DFT results

[MEAM (force field)] Mn₃Co₂ (C2/c): G_VRH = 48.89 GPa, Hill Young's modulus E_H = 133.6 GPa, ν_H = 0.366, polycrystalline longitudinal elastic wave velocity v_l = 5.351 km s⁻¹, v_t (polycrystal) = 2.458 km s⁻¹, θ_D from elastic constants = 364.2 K
[r2SCAN+D3(BJ)] C₇H₄Cl₂Se (P2₁/m): G_VRH = 3.28 GPa, Hill Young's modulus E_H = 8.98 GPa, ν_H = 0.369
[SevenNet-l3i5 (machine-learned potential)] Ni₈Ge (I4/mmm): G_VRH = 67.57 GPa, Hill Young's modulus E_H = 181.9 GPa, C11 = 319.6 GPa, C12 = 111.4 GPa, C13 = 168.9 GPa, C33 = 239.7 GPa
[PET-OMat-S (machine-learned potential)] Cs₃K₂AuAs₂ (R3̄m): G_VRH = 7.64 GPa, Hill Young's modulus E_H = 19.72 GPa, C11 = 27.44 GPa, C12 = 11.97 GPa, C13 = 6.72 GPa, C33 = 36.10 GPa
[PET-OMat-S (machine-learned potential)] Mg₂ZrCrN₄ (P2/m): G_VRH = 121.2 GPa, Hill Young's modulus E_H = 296.0 GPa, ν_H = 0.221, polycrystalline longitudinal elastic wave velocity v_l = 8.288 km s⁻¹, v_t (polycrystal) = 4.960 km s⁻¹, θ_D from elastic constants = 747.6 K
[PBEsol] Zr₃C (P6₃22): G_VRH = 54.52 GPa, Hill Young's modulus E_H = 143.5 GPa, C11 = 209.3 GPa, C12 = 91.02 GPa, C13 = 88.99 GPa, C33 = 214.7 GPa
[PET-OMat-S (machine-learned potential)] Ti₂WRu₃Si₃ (Amm2): G_VRH = 89.98 GPa, Hill Young's modulus E_H = 236.4 GPa, ν_H = 0.314, polycrystalline longitudinal elastic wave velocity v_l = 6.211 km s⁻¹, v_t (polycrystal) = 3.235 km s⁻¹, θ_D from elastic constants = 443.9 K
[PBEsol] Ga₄SiC₄ (P6₃mc), at the lattice parameters of Al₄SiC₄: G_VRH = 127.6 GPa, Hill Young's modulus E_H = 316.6 GPa, C11 = 394.3 GPa, C12 = 139.1 GPa, C13 = 86.41 GPa
[PET-OMat-S (machine-learned potential)] Co2Ga2Ge (P-3m1): G_VRH = 70.81 GPa, Hill Young's modulus E_H = 181.7 GPa, C11 = 230.8 GPa, C12 = 107.6 GPa, C13 = 78.19 GPa, C33 = 266.4 GPa
[PET-OMAD-S+D3(BJ) (machine-learned potential)] Al₄Te₂SeS (R3m): G_VRH = 19.83 GPa, Hill Young's modulus E_H = 50.22 GPa, C11 = 83.02 GPa, C12 = 25.96 GPa, C13 = 17.74 GPa, C33 = 47.86 GPa
[MACE-MPA-0 (machine-learned potential)] Au4Ag4Cd (I4/mmm): G_VRH = 24.42 GPa, Hill Young's modulus E_H = 67.57 GPa, C11 = 134.4 GPa, C12 = 64.92 GPa, C13 = 88.25 GPa, C33 = 117.2 GPa
[EAM (force field)] Ta₂Mo₅Co (Pmmm): G_VRH = 92.62 GPa, Hill Young's modulus E_H = 243.8 GPa, ν_H = 0.316, polycrystalline longitudinal elastic wave velocity v_l = 5.383 km s⁻¹, v_t (polycrystal) = 2.791 km s⁻¹, θ_D from elastic constants = 371.3 K
[PBEsol] AmAs (R3̄m) (remark: not the ground state): G_VRH = 41.52 GPa, Hill Young's modulus E_H = 103.6 GPa, C11 = 124.8 GPa, C12 = 29.73 GPa, C13 = 53.35 GPa, C33 = 93.75 GPa
[SG4] oxide argyrodite Li₆PO₅Br: G_VRH = 33.84 GPa, Hill Young's modulus E_H = 85.75 GPa, C11 = 102.5 GPa, C12 = 40.70 GPa, C44 = 35.97 GPa
[MACE-MPA-0 (machine-learned potential)] Ni₂HfSi (Pmma): G_VRH = 71.54 GPa, Hill Young's modulus E_H = 188.8 GPa, ν_H = 0.320, polycrystalline longitudinal elastic wave velocity v_l = 5.218 km s⁻¹, v_t (polycrystal) = 2.688 km s⁻¹, θ_D from elastic constants = 375.6 K
[MACE-MPA-0 (machine-learned potential)] CoNiAl (I4mm): G_VRH = 66.93 GPa, Hill Young's modulus E_H = 176.2 GPa, C11 = 229.7 GPa, C12 = 109.3 GPa, C13 = 148.1 GPa, C33 = 170.2 GPa
[MACE-MPA-0 (machine-learned potential)] Zr4Pd7Ge6 (Im-3m): G_VRH = 57.34 GPa, Hill Young's modulus E_H = 152.7 GPa, C11 = 226.5 GPa, C12 = 113.8 GPa, C44 = 58.03 GPa, ν_H = 0.332
[PET-OMat-S (machine-learned potential)] Ti₅Mo₄Ni (P4/mmm): G_VRH = 15.91 GPa, Hill Young's modulus E_H = 46.22 GPa, C11 = 206.3 GPa, C12 = 151.6 GPa, C13 = 131.2 GPa, C33 = 216.9 GPa
[PET-MAD-S 1.6 (machine-learned potential)] Sc2Ru4GaZn (P4/mmm): G_VRH = 55.60 GPa, Hill Young's modulus E_H = 150.5 GPa, C11 = 254.1 GPa, C12 = 113.3 GPa, C13 = 144.3 GPa, C33 = 225.9 GPa
[PET-OMAD-S (machine-learned potential)] Ga₅Al₃P₈ (Amm2): G_VRH = 43.81 GPa, Hill Young's modulus E_H = 111.1 GPa, ν_H = 0.268, empirical-model Hv = 6.615 GPa, polycrystalline longitudinal elastic wave velocity v_l = 6.312 km s⁻¹, v_t (polycrystal) = 3.551 km s⁻¹
[PET-MAD-S 1.6 (machine-learned potential)] CaHfN₂ (I4₁/amd): G_VRH = 65.83 GPa, Hill Young's modulus E_H = 174.9 GPa, C11 = 362.9 GPa, C12 = 88.84 GPa, C13 = 74.50 GPa, C33 = 331.1 GPa
[PET-OMat-S (machine-learned potential)] Mg₄Au₃In (P4/mmm): G_VRH = 24.15 GPa, Hill Young's modulus E_H = 64.87 GPa, C11 = 115.9 GPa, C12 = 31.66 GPa, C13 = 62.75 GPa, C33 = 76.70 GPa
[PBEsol] Cd2MnPN4 (Amm2), on the lattice of Zn2MnPN4: G_VRH = 24.50 GPa, Hill Young's modulus E_H = 71.60 GPa, highest spin magnetic moment among all atomic sites = 2.893 μ_B, ν_H = 0.461, polycrystalline longitudinal elastic wave velocity v_l = 6.864 km s⁻¹, v_t (polycrystal) = 1.841 km s⁻¹
[r2SCAN] ScSb2O4Cl (P4/mmm), on the lattice of LuSb2O4Cl: G_VRH = 43.91 GPa, Hill Young's modulus E_H = 110.0 GPa, C11 = 183.5 GPa, C12 = 103.6 GPa, C13 = 23.98 GPa
[PET-OMat-S (machine-learned potential)] Pt₃Ni₄ (C2/m): G_VRH = 80.00 GPa, Hill Young's modulus E_H = 213.0 GPa, ν_H = 0.331, polycrystalline longitudinal elastic wave velocity v_l = 4.603 km s⁻¹, v_t (polycrystal) = 2.312 km s⁻¹, θ_D from elastic constants = 328.3 K
[HSE06] CaCl₂ (Pnma): G_VRH = 7.43 GPa, Hill Young's modulus E_H = 18.61 GPa, ν_H = 0.253, polycrystalline longitudinal elastic wave velocity v_l = 3.338 km s⁻¹, v_t (polycrystal) = 1.920 km s⁻¹, θ_D from elastic constants = 203.2 K
[PET-OMat-S (machine-learned potential)] Mg6S3SeTe2 (Cm): G_VRH = 15.45 GPa, Hill Young's modulus E_H = 41.42 GPa, ν_H = 0.341, polycrystalline longitudinal elastic wave velocity v_l = 4.664 km s⁻¹, v_t (polycrystal) = 2.293 km s⁻¹, θ_D from elastic constants = 255.1 K
[PET-MAD-S 1.6 (machine-learned potential)] Ba₄AsTe₃ (Pm3̄m): G_VRH = 19.22 GPa, Hill Young's modulus E_H = 48.26 GPa, C11 = 76.87 GPa, C12 = 10.92 GPa, C44 = 13.18 GPa, ν_H = 0.256
[PBEsol] FePS (P2₁/c): G_VRH = 152.3 GPa, Hill Young's modulus E_H = 358.5 GPa, ν_H = 0.177, polycrystalline longitudinal elastic wave velocity v_l = 8.637 km s⁻¹, v_t (polycrystal) = 5.410 km s⁻¹
[MACE-MPA-0 (machine-learned potential)] Pt₃CuAl₂ (P3m1), at the lattice parameters of Ni₃CuAl₂: G_VRH = 132.9 GPa, Hill Young's modulus E_H = 363.6 GPa, C11 = 670.2 GPa, C12 = 364.6 GPa, C13 = 338.3 GPa, C33 = 714.4 GPa
[PET-OMat-S (machine-learned potential)] MgIn₂SnN₄ (I4̄2m), at the lattice parameters of MgIn₂GeN₄: G_VRH = 55.80 GPa, Hill Young's modulus E_H = 150.8 GPa, C11 = 216.0 GPa, C12 = 145.5 GPa, C13 = 150.6 GPa, C33 = 194.8 GPa
[PET-OMat-S (machine-learned potential)] SnPb₂STe₂ (C2/m), atomic ordering with C2/m symmetry: G_VRH = 20.28 GPa, Hill Young's modulus E_H = 52.34 GPa, maximum zone-centre phonon frequency ω_max of the modelled cell = 149.1 cm^-1, energy relative to the Imm2 ordering = -0.370 meV atom⁻¹, ν_H = 0.290, polycrystalline longitudinal elastic wave velocity v_l = 3.102 km s⁻¹